{"compound": "interstitial H in a stack of amorphous HfO2 between TiN(111) electrodes with 5.2 extra O per nm²", "system": "0.9 Å from the electrode's outer plane at interface 1, 8.6×10¹³ per cm²", "method": "HSE06", "remark": "one site in one model; includes a wider rearrangement of the stack; run without spin; not checked against measurements", "formation energy at the Fermi energy of the electrode, using the H2 molecule as the chemical potential reference [eV]": -0.83}